Calculated properties

1. aluminium nitride, point defect Cr_Al, +1 charge state with 2 unpaired e⁻: PBEsol (partly with r2SCAN force constants) + T-matrix (remark: not checked against measurements; the defect's scattering is probably a little low; a charged defect's resonance can depend on the cell's size; leaves out scattering by the defect's spin or reorientation) lowest resonant phonon-scattering frequency (sharp or broad, from the scattering phase shifts) 5.6 THz
2. hydroxylated β-Ga2O3(010), with 5.8 terminal OH and 5.8 bridging OH per nm², etch step *Ga + *OH + HF(g) + NH3(g) → *Ga-F + H2O(g) + NH3(g) (HF turning OH into H2O, with NH3 as the proton's relay), 1.37 nm² cell: rev-vdW-DF2//r2SCAN+rVV10 (remark: not checked against measurements; a barrierless path may exist; a better way to the gas may need less; a higher saddle may lie on the way; no saddle was found) activation barrier (from the start of the path) 2.14 eV, overall barrier (largest rise from any state to a later one, desorption included) 2.14 eV
3. hydrogen interstitial (H_i) in a-In-Sn-Zn-O with In:Sn:Zn = 1:1:1: DD-PBE0 (remark: a learned potential made the glass; the activation energy is too high, to judge by measurements on In-Ga-Zn oxides) standard deviation over samples of the long-range migration barrier from the deepest site (charge +1) 0.20 eV
4. tantalum(III) nitride (P6̄2m), in the ε modification: r2SCAN Bader charge of Ta (on the site beside 6 N) 1.89 e, Bader charge of N (on the site beside 5 Ta) -1.69 e, Bader charge of Ta (on the site beside 3 N) 1.28 e
5. fluorite calcium difluoride, point defect Coᵢ, minimum-energy geometry along the jump path: HSE06 (remark: not checked against measurements) relaxation volume (charge +1, Fermi level at the valence band top) 10.2 Å³, relaxation volume (charge +1, Fermi level at the conduction band bottom) 22.3 Å³
6. cleavage of the Si–C bond in Si(CH₃)(OH)₂-CH₃, a molecular model of low-k organosilicate glass, by the F⁻ ion in water, extra explicit waters: 3, etchant: 1 M, mechanism: associative: DLPNO-CCSD(T)/CBS//B3LYP-D4 plus ωB97M-V/SMD solvation (remark: this method missed its lab check) Gibbs energy of the reactant complex relative to the separated reactants (25 °C) 25.6 kJ/mol, Gibbs energy of the first transition state relative to the separated reactants (Si-F forms, 25 °C) 82.1 kJ/mol, Gibbs energy of the intermediate relative to the separated reactants (adduct, 25 °C) 63.1 kJ/mol, Gibbs energy of the second transition state relative to the separated reactants (Si-C breaks and H transfer, 25 °C) 168.5 kJ/mol, Gibbs energy of the product complex relative to the separated reactants (25 °C) -63.1 kJ/mol
7. surface-hydroxylated (111)-oriented MgO with 13.1 OH/nm² in bridging positions, modified by adsorption of 8.7 HCl/nm², in-plane supercell area: 0.92 nm2: r2SCAN+rVV10 (remark: a rebuilt layer, which a real surface needn't reach; from a provisional projection) mean H-O ICOHP (added H bonded to 1 O) -8.95 eV, mean H-O bond order ICOBI (added H bonded to 1 O) 0.72
8. the gas-phase dissociative electron attachment e⁻ + Te(NHMe)(NEtMe) → Te(NHMe) + NEtMe⁻: B2GP-PLYP-D3(BJ)//ωB97X-D3(BJ) (remark: not checked against measurements) thermochemical threshold energy at 0 K 1.22 eV
9. an O vacancy near the interface of amorphous Al2O3 on amorphous SiO2, 6.1 Å into the amorphous SiO2 from interface 1, total charge 0, reaction: among the atoms of Si-Si + HF, a step that breaks F-H and forms Si-H and Si-F: HISS + transition-state theory with a kT/h prefactor (remark: one path at one site in one model; a more direct path may be much lower; may include a change elsewhere in the stack; not checked against measurements) log10 of the zero-point-corrected reverse rate per second (at 125 °C) -44.1, log10 of the zero-point-corrected reverse rate per second (at 400 °C) -20.6
10. cubic diamond (carbon), (Cᵢ + Mg_C) complex, charge -1, spin 1/2, about Cs symmetry, nucleus: Mg with 11 C at 1.88 to 2.58 Å, part of the defect, 3.57 Å from the atom with the most spin: r2SCAN on HSE06 geometries (remark: the isotropic part lacks core polarization) isotropic ²⁵Mg hyperfine coupling a -0.16 MHz, axial ²⁵Mg hyperfine coupling b (A∥ = a + 2b) 0.08 MHz
11. (100) germanium with a 2×1 dimer reconstruction and every dimer atom singly H-terminated, etch step (*Ge)GeCl3 → *GeCl + GeCl2(g) (GeCl2 leaving; once the site has reacted with 2 HCl), lateral cell size: 1.28 nm²: r2SCAN+rVV10 (remark: may include the relief of strain in an etched pit) change in the cell's outward dipole (after the step, with any gaseous product gone, from the surface before the step) 0.25 e Å
12. gaseous MoCl2, name: molybdenum dichloride: G0W0@ωB97X-D3(BJ)//ωB97X-D3(BJ) (remark: not checked against measurements) binding energy of occupied level 7 (counted from the highest, with levels of like energy grouped) 12.9 eV, binding energy of occupied level 8 (counted from the highest, with levels of like energy grouped) 13.3 eV, binding energy of occupied level 9 (counted from the highest, with levels of like energy grouped) 13.7 eV, binding energy of occupied level 10 (counted from the highest, with levels of like energy grouped) 24.4 eV
13. ordered Hf₀.₅Zr₀.₅O₂ (Pc), (V_O + Sr_Hf) complex, atomically ordered alloy, global-minimum geometry for each charge state q: DD-r2SCAN (remark: the supercell may bias an open shell's anisotropy; not checked against measurements) lowest principal value of the elastic dipole (positive if it expands the crystal) (charge -1, Fermi level at the valence band top) 10.4 eV, middle principal value of the elastic dipole (positive if it expands the crystal) (charge -1, Fermi level at the valence band top) 14.3 eV, highest principal value of the elastic dipole (positive if it expands the crystal) (charge -1, Fermi level at the valence band top) 16.8 eV
14. amorphous oxide with a metal composition of In:Ga:Zn = 10:1:1, O atom (bonded to 4 In; 2.77 Å from the defect) at an O vacancy holding one H (charge -1; as H on metal; the missing O was bonded to 2 In and 1 Ga; nearest metals In at 1.6 Å, In at 2.1 Å, Ga at 2.4 Å, Zn at 3.6 Å and In at 3.9 Å): HSE06 on r2SCAN geometries (remark: such values missed their lab check; a learned potential made the glass; it may ionize in a larger cell; metals trap two of the electrons, and in HSE06 such forms are almost never as stable as charge +1) quadrupole coupling C_Q of ¹⁷O -2.64 MHz
15. reaction SiF₃-OGa(OH)₂(H₂O) + H₃PO₄ (aqueous Si–O cleavage, Ga silicate cluster model), extra explicit waters: 3, etchant: 1 M, mechanism: associative: ωB97M-V/SMD//B3LYP-D4 (remark: this method missed its lab check; includes the metal's uptake of water; the metal may hold too few waters; forms with a further bridge, which can be much lower, were left out) Gibbs energy of the reactant complex relative to the separated reactants (25 °C) -25.7 kJ/mol, Gibbs energy of the first transition state relative to the separated reactants (Si-O forms, 25 °C) 6.9 kJ/mol, Gibbs energy of the first intermediate relative to the separated reactants (adduct, 25 °C) -13.8 kJ/mol, Gibbs energy of the second transition state relative to the separated reactants (2 H transfers, 25 °C) 10.3 kJ/mol, Gibbs energy of the second intermediate relative to the separated reactants (adduct, 25 °C) -9.1 kJ/mol, Gibbs energy of the third transition state relative to the separated reactants (Si-O forms, 25 °C) 10.1 kJ/mol
16. Ru(0001) with no preadsorbed species, band of the skeletal bend at C bonded to O, two Ru and W (mixed with the skeletal bend at Ru bonded to C, O and 9 Ru; the 3rd highest in wavenumber of 3 such; one mode per cell) at the reacting site after the step W(CO)6 → W(CO)5* + CO*, slab model with a cell area of 1.0 nm²: PBEsol (remark: such values missed their lab check in r2SCAN+rVV10; the product may have lower forms) harmonic wavenumber 381 cm-1